α-cristobalite SiO2(101) with 4.9 single silanols per nm², band of the twist of SiH2 bonded to Cl and O (one mode per cell) at the reacting site after the step O-SiMe3* + SiH2Cl2 → O-SiH2Cl* + SiMe3Cl (earlier: SiMe3(NMe2) binds at O-H and loses NMe2 as HNMe2), 1.6 nm² cell by PBEsol (remark: such values missed their lab check in r2SCAN+rVV10; the product may have lower forms) => harmonic normal-mode frequency 706 cm^-1
hydroxylated (001)-oriented monoclinic HfO2 surface with 7.6 × 10¹⁴ bridging OH/cm², band of the bend of OH bonded to two Hf (the highest in wavenumber of 4 such; 3 modes per cell) at the reacting site before the step O-H* + (O)2HfCl2* → (O)3HfCl* + HCl (earlier: HfCl4 binds at O-H and loses Cl as HCl, then the grafted group loses Cl as HCl to another O-H; one surface proton had also moved), computational cell 1.1 nm² in area by rev-vdW-DF2 (remark: such values missed their lab check in r2SCAN+rVV10) => intensity-weighted band center in the harmonic approximation 1134 cm^-1
Mo(110)-(2×1)-O with O in threefold hollows at half-monolayer coverage, band of the C-H stretch of CH3 bonded to N (the lower in wavenumber of 2 such; one mode per cell) at the reacting site after the step SiMe3(NMe2) → SiMe3* + NMe2*, computational cell 1.1 nm² in area by rev-vdW-DF2 (remark: such values missed their lab check in r2SCAN+rVV10; the product may have lower forms) => harmonic normal-mode frequency 2736 cm^-1
CuAu-type InGaAs2, Be–Te complex (Be_Ga–Te_As), In and Ga in alternate (001) planes (the real alloy is mostly random), charge 0, Cs symmetry, local vibrational mode: the highest of 3, mainly a stretch of As-Be by PBEsol at r2SCAN's lattice => ω_harm (64-site cell, 1 k-point) 474 cm^-1
H/Si(100)-(2×1) at 1 ML coverage (one H on each dimerized Si), gain peak (mostly the antisymmetric C-H stretch of CH3 bonded to C) in the infrared difference spectrum (after less before, reacting groups only, field normal to the surface, 20 cm-1 line width) of the step Si-H* + Ru(EtCp)(dmpd) → Si-Ru(EtCp)* + Hdmpd (dmpd = 2,4-dimethylpentadienyl), computational cell 1.2 nm² in area by r2SCAN+rVV10 (remark: the product may have lower forms) => harmonic normal-mode frequency 3087 cm^-1
amorphous InGaZnO4 with 6.9 OH/nm², band of the Ga-O stretch of O bonded to Ga and W (one mode per cell) at the reacting site after the step O-H* + WF6 → O-WF5* + HF, computational cell 1.2 nm² in area by PBEsol (remark: such values missed their lab check in r2SCAN+rVV10; one small patch, and a learned potential made the glass; the product may have lower forms; less sure, as it couples to atoms that were held) => harmonic normal-mode frequency 444 cm^-1